* H-covered Ni(110) at a coverage of 8.8 H atoms/nm², starting from the clean surface, surface area of 0.68 nm² per cell: r2SCAN+rVV10 (remark: from a provisional projection; its electronic state is in doubt) average H–Ni ICOHP of added H bonded to 3 Ni -1.53 eV, mean H-Ni bond order (ICOBI) for added H bonded to 3 Ni 0.21
* initially clean NiAl(110) after adsorption of 1.1 H atoms per nm², surface area of 0.92 nm² per cell: r2SCAN+rVV10 (remark: from a provisional projection) mean H-Ni ICOHP (added H bonded to 1 Al and 2 Ni) -1.35 eV, mean H-Ni bond order ICOBI (added H bonded to 1 Al and 2 Ni) 0.17, mean H-Al ICOHP (added H bonded to 1 Al and 2 Ni) -2.10 eV, mean H-Al bond order ICOBI (added H bonded to 1 Al and 2 Ni) 0.29